* Cs2SrPbCl6 (space group Fm-3m): HSE06 density 3.457 g/cm3, mean distance to the closest neighbouring atom 3.086 angstrom, lattice parameter a 11.41 angstrom, mean Pb-site bond distance (CN = 6) 2.857 angstrom
* Pd2Zr (space group Fddd): r²SCAN density 9.880 g/cm3, mean distance to the closest neighbouring atom 2.783 angstrom, lattice parameter a 5.020 angstrom, cell parameter along the b axis 8.555 angstrom, cell length c 9.519 angstrom, mean Zr-site bond distance (CN = 10) 2.838 angstrom